## SrNiCu2Ga4 (space group R-3m), Zn substituting for Ni, 1 in 4
HSE06 results
N(E) within ~0.4 eV of E$_F$: 0.269 states/eV per atom

## RhPt2ZnO6 (space group Cmmm)
HSE06 results
N(E) within ~0.4 eV of E$_F$: 0.096 states/eV per atom
spin polarisation of the electronic states near the Fermi level: -61.41 %
largest atomic spin magnetic moment: 0.319 μ_B

## ordered MoSe$_{1.5}$Te$_{0.5}$ (space group Pm), W$_{\mathrm{Mo}}$ (next to 2 Mo, 5 Se and 1 Te), 1/8 substitution
MS0 results
N(E) within ~0.4 eV of E$_F$: 0.235 states/eV per atom

## VTi$_2$Hf$_2$N$_5$ (space group R$\bar{3}$m)
r²SCAN-L results
N(E) within ~0.4 eV of E$_F$: 0.512 states/eV per atom

## Cu$_3$Ag$_5$ (space group Pmm2), Au$_{\mathrm{Cu}}$ (site 2 of 2), 1/12 substitution
HISS results
N(E) within ~0.4 eV of E$_F$: 0.218 states/eV per atom

## Al$_2$CuNi (space group Fm$\bar{3}$m)
SOGGA results
N(E) within ~0.4 eV of E$_F$: 0.239 states/eV per atom

## Y2Ir4RhB4 (space group Fmmm), neutral Y vacancy, 33-atom cell
r2SCAN results
N(E) within ~0.4 eV of E$_F$: 0.169 states/eV per atom

## Co$_4$Fe$_3$Ge$_2$ (space group P$\bar{3}$m1), Ga$_{\mathrm{Ge}}$, 1/8 substitution
r²SCAN+rVV10 results
N(E) within ~0.4 eV of E$_F$: 0.379 states/eV per atom
spin polarisation of the electronic states near the Fermi level: -19.01 %
net spin magnetization integrated over the cell: 58.6 μ_B
largest atomic spin magnetic moment: 3.087 μ_B